With DFT-r2SCAN, we obtain for tetragonal Mn2 N2 Na1 Rb1 (P4/nmm, No. 129) a volumetric mass density of 3.41 g/cc, an energy above the convex hull of competing phases of 92 meV per atom, a cohesive energy E_c of 3.29 eV atom⁻¹ and an electronic DOS g(E_F) of 0.18 per eV per atom.